First-principles data

crystal  space group  method  result
La2ThTiO7  Cmcm  HSE06  calculated VBM–CBM gap 4.47 eV
orthorhombic Na2Ba(O2)(SO4)  Cmc2_1  derived from HSE06, and from the study of self-trapping (r²SCAN+rVV10, with the carrier's self-interaction removed), with any spin-orbit correction  calculated band gap (including any spin-orbit correction) minus the self-trapped hole level depth 1.89 eV